A C atom (in C2H6NSi; bonded to 2 H, N and Si) of the adsorbed product of the step O-SiH(NMe2)2* → O-SiH(NMeCH2)* + HNMe2 (earlier: SiH(NMe2)3 binds at O-H and loses NMe2 as HNMe2) on amorphous SiO2 with 4.1 OH per nm² (coverage 0.69 per nm²) was studied in r2SCAN ΔSCF on r2SCAN+rVV10 geometries (remark: not checked against measurements; one small patch, and a learned potential made the glass; the surface is metastable, as it has a lower form; the product may have lower forms), where its core-level C 1s binding-energy shift (relative to C bonded to 3 H and N in gaseous SiH(NMe2)3) equals -0.27 eV, its initial-state part of the C 1s shift (relative to C bonded to 3 H and N in gaseous SiH(NMe2)3) equals 0.85 eV and its final-state (screening) part of the C 1s shift (relative to C bonded to 3 H and N in gaseous SiH(NMe2)3) equals -1.12 eV.
Li on Zn's site next to Sn on In's site in InGaZnO4 (space group P2/m) (with its cations ordered, in its lowest form at each charge) was studied in DD-r2SCAN (remark: the pair may not be bound; not checked against measurements), where its transition level above valence band (+1/0) equals 0.80 eV, its pressure coefficient of the transition level's height above the valence band (+1/0) equals -22 meV/GPa and its pressure coefficient of the transition level's depth below the conduction band (+1/0) equals 45 meV/GPa.
A pair made of a N dopant on an O site and a Si dopant on a Hf site in ferroelectric orthorhombic HfO$_2$ (most stable configuration of each charge state) was studied in DD-r2SCAN (remark: not checked against measurements), where its lowest principal value of the elastic dipole (positive if it expands the crystal) (charge -1, Fermi level at the valence band top) equals -2.8 eV, its middle principal value of the elastic dipole (positive if it expands the crystal) (charge -1, Fermi level at the valence band top) equals 5.8 eV and its highest principal value of the elastic dipole (positive if it expands the crystal) (charge -1, Fermi level at the valence band top) equals 13.6 eV.
Within rev-vdW-DF2, Ru(EtCp)2 adsorbed on Ru(0001), with a quarter layer of O in hcp hollows (2×2) (molecular adsorption, coverage 0.99 nm⁻²) is found to have a shortest bond from adsorbate C to surface Ru of 2.41 Å.